{"formula": "a-In-Ga-O (cation ratio In:Ga = 1:1)", "case": "In atom (with a share of the trapped electrons; neighbours O at 2.13, 2.19 and 2.28 Å; nearest metal Ga at 3.42 Å; 2.4 Å from the defect) at interstitial H (charge -1; as a hydroxyl; nearest metals In at 2.4 Å, Ga at 2.4 Å, Ga at 2.5 Å, Ga at 2.8 Å and Ga at 3.1 Å)", "xc": "LAK ΔSCF on r2SCAN geometries", "remark": "not checked against measurements; a learned potential made the glass; it may ionize in a larger cell; metals trap two of the electrons, and in HSE06 such forms are almost never as stable as charge +1; without the cell's charged background, about 0.2 eV higher per unit of positive charge", "ΔBE(In 3d) relative to the In mean in the defect-free film [eV]": -0.98}